Computed values

| Crystal | Case | Functional | Remark | net Rh growth per cycle at 200 °C [atoms/nm²] | net Rh growth per cycle at 300 °C [atoms/nm²] | net Rh growth per cycle at 400 °C [atoms/nm²] |
|---|---|---|---|---|---|---|
| Rh growth on Rh(111) by thermal ALD with alternating pulses of Rh(C2H4)2(acac) and H2O2 | doses: 10 Pa for 2 s then 100 Pa for 10 s, with 5 s purges, acac: acetylacetonate | a mean-field microkinetic model on rev-vdW-DF2 (worse than guessing on published processes) | this model missed its lab check; the model has no sink for the precursor's carbon, so any that stays limits growth; self-limited growth | 1.7 | 2.5 | 3.5 |